When NaNbSi2O7·3H2O in #1 is calculated with r2SCAN, the mass density is 2.90 g/cm^3, the E_compound − E_competing phases is 24 meV per atom and the cohesion energy is 5.00 eV atom⁻¹. We ran r2SCAN on lithium zinc molybdenum nitride (Li2ZnMo2N4) in #160 and found that its mass density is 6.30 g/cm^3 and its cohesion energy is 4.50 eV atom⁻¹. We ran r2SCAN on HfOF2 in #152 and found that its mass density is 5.79 g/cm^3, its E_compound − E_competing phases is 49 meV per atom and its cohesion energy is 6.66 eV atom⁻¹. When intermetallic CaNiAl4 in #63 is calculated with r2SCAN, the mass density is 3.28 g/cm^3, the E_compound − E_competing phases is 25 meV per atom, the cohesion energy is 3.94 eV atom⁻¹ and the total density of states (TDOS) at EF is 0.30 per eV per atom. We ran r2SCAN+rVV10 on CsSi4(SeH)3Se7 in #1 and found that its mass density is 3.38 g/cm^3, its E_compound − E_competing phases is 12 meV per atom and its cohesion energy is 3.50 eV atom⁻¹. We ran r2SCAN on CuGaGe2P4 in #121 and found that its mass density is 4.32 g/cm^3, its E_compound − E_competing phases is 3 meV per atom and its cohesion energy is 3.74 eV atom⁻¹. We ran r2SCAN+rVV10 on MgSn2(BO3)2 in P-3 and found that its mass density is 4.25 g/cm^3 and its cohesion energy is 5.80 eV atom⁻¹. When intermetallic CaMg2Au4 in #139 is calculated with r2SCAN, the mass density is 10.62 g/cm^3, the E_compound − E_competing phases is 5 meV per atom, the cohesion energy is 3.41 eV atom⁻¹ and the total density of states (TDOS) at EF is 0.27 per eV per atom.